Computed values

YLuP2O8 (I-4m2) by DFT (PBE) (remark: doubtful: it includes the strain energy of another functional's geometry) => energy relative to the composition-weighted average of LuPO4 and YPO4 in their I41/amd forms 1.802 meV per atom